{"compound": "rock-salt ScP", "method": "LDA+SOC", "average DOS within approximately ±0.2 eV of the Fermi level [states/eV per atom]": 0.131}
{"compound": "tetragonal perovskite PbTiO3", "experimental value": "electronic permittivity 6.25", "method": "PBE", "lowest zone-center optical phonon frequency (negative if imaginary) [cm⁻¹]": 94.90, "average ε∞": 6.148}